Mg2Cd3S3Se2 [Imm2], (100) slab, 4.2 Å film by DFT (PBEsol) -> calculated direct band gap 2.206 eV
KZrF5 [Immm], (001) slab, 9.1 Å film by DFT (r2SCAN) -> CBM depth below vacuum 3.22 eV
Zr3Al2 [P42/mnm] by r2SCAN+SOC -> average DOS within approximately ±0.4 eV of the Fermi level 0.945 states/eV per atom
Sr5N2S2 [C2/m], (100) slab, 11.3 Å film by DFT (r2SCAN) -> ionization potential (IP) 3.15 eV
ScMnRuSi2 [I-4m2], neutral Mn-on-Sc antisite defect (MnSc), 25-atom cell, from the pure elements by hybrid DFT (HSE06) (remark: doubtful: it includes the strain energy of another functional's geometry) -> energy of formation 2.41 eV
Fe3B [Pnma] by hybrid DFT (HSE06) -> average DOS within approximately ±0.4 eV of the Fermi level 0.248 states/eV per atom, spin polarization near the Fermi level -23.90 %, highest spin moment of any atom 2.923 Bohr magnetons
Ca5MnSe6 [C2/m], neutral Ca vacancy (site 1 of 3), 36-atom cell by PBEsol+DMFT -> largest local d moment surviving at long times in the paramagnet 4.804 Bohr magnetons, largest instantaneous d-electron local moment 4.824 Bohr magnetons
UB12 [Fm-3m], (001) slab, 7.4 Å film by PET-OMat-S (machine-learned potential) -> specific surface energy 3.61 J m-2